Calculated properties

Zr5C4O (C2/m), Si_C (site 1 of 2), 1 out of 12 by HSE06 → density of states N(E) averaged over approximately E_F ± 0.4 eV 0.242 states/eV per atom
In3GaAl2N6 (C2), (100) facet, film thickness 14.9 Å by r²SCAN → electron affinity 4.22 eV
Ca3LaAu4 (Im-3m), neutral Au vacancy, 32-atom cell by PBEsol → density of states N(E) averaged over approximately E_F ± 0.4 eV 0.670 states/eV per atom
K2NiF4-type Rb2NiF4 by DD-RSH-CAM → calculated largest spacing between adjacent energy levels near the Fermi level 10.43 eV, calculated occupied-unoccupied gap 10.43 eV, maximum local spin moment 1.877 μB